Calculated properties

With LDA, we obtain for hexagonal MoSeTe (P-6m2) (ε_biax = -2% in the (0001) plane) a lowest zone-center optical phonon frequency (negative if imaginary) of 31.08 cm^-1.
Calculations on rhombohedral As2MgTl2 (R-3m) (in the unit cell of MgAl2As2) with PBE yield a lowest zone-center optical phonon frequency (negative if imaginary) of 39.76 cm^-1.
Calculations on rhombohedral GeN2Zn (R3m) (ε_biax = +0.8% in the (0001) plane) with PET-OMAD-S (machine-learned potential) yield a lowest zone-center optical phonon frequency (negative if imaginary) of 120.6 cm^-1.
Calculations on Hf2Si2SO7 (Cm) with MACE-MPA-0 (machine-learned potential) yield a lowest zone-center optical phonon frequency (negative if imaginary) of 61.25 cm^-1.
Calculations on trigonal C2SiW (P3m1) with PBEsol yield a lowest zone-center optical phonon frequency (negative if imaginary) of 146.7 cm^-1.
Calculations on wurtzite InN (ε_biax = -2.25% in the (0001) plane) with PBE yield a lowest zone-center optical phonon frequency (negative if imaginary) of 79.90 cm^-1.
Calculations on akimotoite (MgO3Si) (R-3) (ε_biax = -1.5% in the (0001) plane) with PBEsol yield a lowest zone-center optical phonon frequency (negative if imaginary) of 289.1 cm^-1.
Calculations on tetragonal BiNa3O4 (I-42m) with LDA yield a lowest zone-center optical phonon frequency (negative if imaginary) of 131.3 cm^-1.
With PBE+D3(BJ), we obtain for tetragonal In2S2Te (I4/mmm) a lowest zone-center optical phonon frequency (negative if imaginary) of 46.01 cm^-1.
With PET-OMat-S (machine-learned potential), we obtain for trigonal BrC2Y3 (P-3m1) (ε_biax = -0.75% in the (0001) plane) a lowest zone-center optical phonon frequency (negative if imaginary) of 61.48 cm^-1.
Calculations on a freestanding sheet of InSe (biaxially strained in plane by +3%) with r²SCAN yield a lowest zone-center optical phonon frequency (negative if imaginary) of 67.79 cm^-1.
Calculations on orthorhombic BaHfO6SrTi (Pmmm) with MACE-MPA-0+D3(BJ) (machine-learned potential) yield a lowest zone-center optical phonon frequency (negative if imaginary) of -251.0 cm^-1.